{"compound": "amorphous InGaZnO4", "system": "In atom (bonded to 6 O; 3.76 Å from the defect) at an O vacancy holding one H (charge -1; as H on metal; the missing O was bonded to 1 In, 1 Ga and 2 Zn; nearest metals Ga at 2.0 Å, In at 2.1 Å, Zn at 2.3 Å, Zn at 2.4 Å and In at 3.6 Å)", "method": "LAK on r2SCAN geometries", "remark": "such values missed their lab check, which had only other elements; a learned potential made the glass; it may ionize in a larger cell; metals trap two of the electrons, and in HSE06 such forms are almost never as stable as charge +1; the sign means little, as η is near 1", "C_Q(¹¹⁵In) [MHz]": 94}